First-principles data

According to r2SCAN+rVV10, the Wulff shape of antipolar orthorhombic (Pbca) ZrO2 (long axis a, with water at a chemical potential of -1.5 eV from a free molecule's energy at 0 K, built from the faces (001), (010), (011), (100), (201), (210), (211)) (remark: not checked against measurements) has an area share of the (211) faces of 47 % and an area share of the (100) faces of 6 %.